DFT results

formula  symmetry  system  method  result
Co₃Ge₂  Cmcm, orthorhombic  -  DFT-r2SCAN  net spin moment 0.3 Bohr magnetons per atom
Al₇CaCu₂Gd₂  R-3m, rhombohedral  -  DFT-r2SCAN  average volume per atom 19 Å³/atom
SmCrO3  Pnma  -  r²SCAN+U  number of electrons in occupied 5d states per Sm atom 1.2; DOS-weighted average of E − E_VBM over occupied Sm 5d states -3.73 eV; number of electrons in occupied 3d states per Cr atom 4.1; DOS-weighted average of E − E_VBM over occupied Cr 3d states -2.31 eV; number of electrons in occupied 2p states per O atom 5.0; DOS-weighted average of E − E_VBM over occupied O 2p states -3.24 eV
Mn₂Pt₄Rh₃  C2/m, monoclinic  -  DFT-r2SCAN  C11 360 GPa; C12 177 GPa; C13 138 GPa; C22 318 GPa; C23 183 GPa; C33 343 GPa
OsPtSb₂Zr₂  I-42d, tetragonal  -  DFT-HSE06  calculated minimum vertical gap between the valence and conduction bands 1.97 eV; calculated band gap with SOC 1.66 eV; calculated lowest direct bandgap including spin-orbit interaction 1.80 eV
AgTe₄V₂  I4₁/amd, tetragonal  -  r²SCAN+rVV10  average volume per atom 27 Å³/atom
MnO₆Sb₂Te  C2/c, monoclinic  121Sb Mössbauer spectrum  DFT-r2SCAN  δ(Sb) relative to InSb -5.58 mm/s; signed quadrupole coupling constant (QCC) of Sb 15.41 mm/s; Sb-site V_zz -35.1 ×10²¹ V/m²; Sb quadrupolar asymmetry parameter η_Q 0.11
MgNiO₆Pu  C2/c, monoclinic  -  r²SCAN+U shifted to the HSE06 gap  n(0) 2.44; electronic contribution to the dielectric constant 5.97; n(589 nm) 2.66; optical anisotropy Δn in the long-wavelength limit 0.398; refractive-index anisotropy at 589 nm 0.506; threshold energy for direct absorption of 1 per micrometer 2.49 eV